At the TASK on r²SCAN geometries level, SnO2:W (P42/mnm, 4.17% of the Sn sublattice, [W] = 1.1×10²¹ cm⁻³) (periodic array of neutral dopants, at the undoped r2SCAN lattice, no spin-orbit coupling) (remark: not checked against measurements; dopant states pin the Fermi level, so the carrier count is an estimate) shows a calculated mean energy of the majority-spin in-gap impurity band above the valence band maximum of 2.17 eV, a calculated E_min − E_VBM for the majority-spin impurity band in the gap of 2.16 eV, a calculated top of the majority-spin in-gap impurity band relative to the VBM of 2.17 eV, an occupancy of the majority-spin in-gap impurity band of 100 %, a projection of the spin-up (majority) in-gap impurity band onto the W atom of 72 % and a weight on the first coordination shell of W of the majority-spin impurity band (IB) within the bandgap of 8 %.
According to vdW-DF2, SiH3(NMe2) adsorbed on bare Ta(110) (coverage 0.81 per nm², intact) (remark: at best metastable, as a reacted form is lower in r2SCAN+rVV10) has a minimum Si-Ta distance between adsorbate Si and surface Ta of 2.69 Å.
At the RPBE//rev-vdW-DF2 level, the reaction Al(N(CH3)2)(CH3)* → Al(N(CH3)2)* + CH3* on Mo(111) (remark: this method puts whole depositions too far uphill) shows a reaction energy for separately adsorbed reactants and products of -0.04 eV.
At the harmonic transition-state theory on optB88-vdW//rev-vdW-DF2 level, the dissociation of adsorbed SiF2 into adsorbed SiF and adsorbed F on the Ru/Si-terminated (110) surface of CsCl-type RuSi (remark: the same calculation in rev-vdW-DF2 missed its lab check on barriers; no saddle, and the path may rise further) shows a log10 of the forward rate coefficient in s⁻¹ at 200 °C of 4.1, a log10 of the forward rate coefficient in s⁻¹ at 300 °C of 5.6, a log10 of the forward rate coefficient in s⁻¹ at 400 °C of 6.6, a 300 °C reverse rate constant per site at unit coverages, log10(k/s⁻¹) of 11.6 and a log10 γ at 300 °C, γ = reaction probability per gas-surface collision of 0.0.